DFT results

CdTe (cadmium(II) telluride), P substitutional on Te complexed with a P substitutional on Te | HSE06 (remark: the host may rearrange around P_Te–P_Te(0); a lower state of P_Te–P_Te(+1) may be missing) | metastable transition level above valence band (+1/0): 0.68 eV | metastable transition level below conduction band (+1/0): 0.83 eV
Ga3O3(PO4) (space group R3m), Cl substitutional on O, site 9b at 0.21 0.79 0.77, in the growth that favours it most | r2SCAN with HSE06 band edges | formation energy with Fermi level at valence band top (charge +1): -1.98 eV | formation energy with Fermi level at valence band top (charge 0): 3.39 eV | formation energy with Fermi level at valence band top (charge -1): 8.91 eV
CaSiN2 (calcium silicon nitride) (space group Pbca), C substitutional on N, site 8c at 0.15 0.72 0.04 | r2SCAN with HSE06 band edges | zero phonon line (electron capture at charge 0): 2.90 eV | relaxation energy (electron capture at charge 0): 0.85 eV | mean phonon energy (electron capture at charge 0): 76 meV | lower bound on the Huang Rhys factor (electron capture at charge 0): 11.2 | classical barrier to nonradiative capture (electron capture at charge 0): 1.24 eV | emission peak if radiative (electron capture at charge 0): 2.05 eV
BaV2TeO8 (space group P2_1/c), missing O atom, site 4e at 0.37 0.54 0.95 | r2SCAN with HSE06 band edges (remark: further charges may be stable) | unpaired electrons (charge +2): 0.00 | unpaired electrons (charge +1): 1
Bi2O2S (bismuth oxysulphide) (space group Pnnm), (010)-oriented surface, outermost layer a half layer of S, subsurface Bi, from the bulk band edges | r2SCAN | ionization energy: 5.7 eV
Ca3Ni2O7 (space group Cmc2_1), (100)-oriented surface, outermost layer O, subsurface Ca | r2SCAN | outer atoms move out from slab middle (O): 0.01 Å
I-copper tungsten sulfide (space group I-42m), Cu interstitial | r2SCAN+rVV10 with HSE06 band edges | unpaired electrons (charge +1): 0.00 | unpaired electrons (charge 0): 1
GaAl2P3 (space group Cc), C substitutional on P, site 4a at 0.38 0.25 0.63, in the growth that favours it most | r2SCAN with HSE06 band edges | formation energy with Fermi level in mid gap: 1.17 eV
Zn3Mo2O9 (space group P2_1/m), (010)-oriented surface, outermost layer a half layer of Zn, subsurface 2 O, from the bulk band edges | HSE06 | ionization energy: 8.0 eV
GaAl2As3 (space group Cc), As on Ga's site | r2SCAN with HSE06 band edges | zero phonon line (electron capture at charge +1): 1.09 eV | relaxation energy (electron capture at charge +1): 0.18 eV | mean phonon energy (electron capture at charge +1): 31 meV | lower bound on the Huang Rhys factor (electron capture at charge +1): 6.0 | classical barrier to nonradiative capture (electron capture at charge +1): 1.11 eV | emission peak if radiative (electron capture at charge +1): 0.91 eV
HgZn3Se4 (space group Pmn2_1), neutral missing Hg atom, Hg-rich | r2SCAN+rVV10 | defect formation energy: 2.4 eV
CaMg2F6 (space group C2/m), (110)-oriented surface, outermost layer F, subsurface F and Mg, from the bulk band edges | r2SCAN | electron affinity: 1.3 eV
LaAu2In2 (space group I4/mmm), (001)-oriented surface, outermost layer a half layer of Au, subsurface La | r2SCAN | work function: 3.6 eV
ZrSe0.75S2.25 (space group P2_1/m), randomly mixed alloy | r2SCAN+rVV10 | mixing energy: 8.0 meV/atom | interaction parameter: 0.057 eV per shared site | density: 4.24 g/cm³ | volume above Vegard's law: 0.5 %
CrSb(PO4)2 (space group P2_1/m), (10-1)-oriented surface, outermost layer O, subsurface 2 O, from the bulk band edges | HSE06 | ionization energy: 8.1 eV
BaPr2Sc2O7 (space group P42/mnm), N on O's site, site 8j at 0.31 0.31 0.29, in the growth that favours it most | r2SCAN with HSE06 band edges (remark: further charges may be stable) | formation energy with Fermi level in mid gap: 1.42 eV
Al4C2SeS (space group I-4), missing C atom, site 2a at 0 0 0 | r2SCAN with HSE06 band edges (remark: further charges may be stable) | zero phonon line (hole capture at charge +1): 1.20 eV | relaxation energy (hole capture at charge +1): 0.48 eV | mean phonon energy (hole capture at charge +1): 39 meV | lower bound on the Huang Rhys factor (hole capture at charge +1): 12.3 | classical barrier to nonradiative capture (hole capture at charge +1): 0.27 eV | emission peak if radiative (hole capture at charge +1): 0.72 eV
HgZnTe2 (space group P-4m2), Li substitutional on Hg, in the growth that favours it most | r2SCAN+rVV10 with HSE06 band edges | formation energy with Fermi level in mid gap: 0.06 eV
dolomite-type SrSn(BO3)2 (space group R-3) | r2SCAN | calculated least direct gap with spin-orbit coupling: 5.15 eV
LiCuO (space group I4/mmm), Mn on Li's site, in the growth that favours it most | r2SCAN with HSE06 band edges | formation energy with Fermi level at valence band top (charge +1): 2.00 eV | formation energy with Fermi level at valence band top (charge 0): 3.73 eV | formation energy with Fermi level at valence band top (charge -1): 6.44 eV
BaCu3InS4 (space group Ama2), (100)-oriented surface, outermost layer a half layer of Ba, subsurface S, from the bulk band edges | r2SCAN | ionization energy: 3.3 eV
BaSbF6 (space group C2/m) | r2SCAN | net moment: 0.0 μB/atom
Ir3S8 (space group R-3), (01-12)-oriented surface, outermost layer a half layer of IrS2, subsurface S | r2SCAN | work function: 5.2 eV
Zr2Ga3 (space group Fdd2), neutral missing Ga atom, site 16b at 0.07 0.12 0.51, Ga-rich | r2SCAN | defect formation energy: 2.2 eV
Ba2Sc2(B2O5)(BO3)2 (space group C2/c), Zr substitutional on Sc, site 4c at 0.25 0.25 0 | DD-RSH-CAM (remark: further charges may be stable) | transition level above valence band (+1/-1): 6.55 eV | transition level below conduction band (+1/-1): 1.10 eV
In2(CN2)3 (space group R-3c), N antisite on the In site | DD-RSH-CAM (remark: further charges may be stable) | transition level above valence band (+2/0): 0.99 eV | transition level below conduction band (+2/0): 3.70 eV | transition level above valence band (0/-1): 2.67 eV | transition level below conduction band (0/-1): 2.02 eV | transition level above valence band (-1/-2): 3.96 eV | transition level below conduction band (-1/-2): 0.73 eV
V2Te2O9 (space group P2_1/c), vanadium antisite on the Te site, site 4e at 0.14 0.02 0.29 | DD-RSH-CAM | transition level above valence band (+1/0): 1.47 eV | transition level below conduction band (+1/0): 2.82 eV | transition level above valence band (0/-1): 1.84 eV | transition level below conduction band (0/-1): 2.45 eV
CsSm(CO3)2 (space group C2/c), Mg substitutional on Sm | r2SCAN with HSE06 band edges (remark: further charges may be stable; 4f levels left out) | transition level above valence band (0/-1): 1.98 eV | transition level below conduction band (0/-1): 4.06 eV
ZrTiN2 (space group R-3m), (0001)-oriented surface, outermost layer a half layer of Ti, subsurface N | r2SCAN | outer atoms move out from slab middle (Ti): -0.30 Å
AgCuAl2Te4 (space group I-42m) | r2SCAN+rVV10 with HSE06 band edges (remark: only lower bounds) | p type limit above valence band: -0.32 eV | n type limit below conduction band: 0.80 eV
Ra2B5O9I (space group Pnn2), missing I atom, site 2b at 0 0.5 -0.13 | r2SCAN with HSE06 band edges | unpaired electrons (charge +1): 0.00 | unpaired electrons (charge 0): 1 | unpaired electrons (charge -1): 0.00
Nb5GaSn2 (space group I4/mcm), dilute Ru solute | r2SCAN (remark: it replaces Nb) | heat of solution at saturation: 0.78 eV | change of volume: -4.9 Å³ per solute atom